Computed values

Task: estimate the revTPSS result for tetragonal InAuP₂ (#115).
Answer: electronic density of states near the Fermi level (within about 0.2 eV) 0.196 states/eV per atom and mean carrier speed at the Fermi energy 6.272 10⁵ m/s

Q: What does PW91 give for cubic BaK₃ (#225) (remark: without LO-TO splitting)?
A: The highest-frequency Γ mode without LO–TO splitting is 79 cm-1.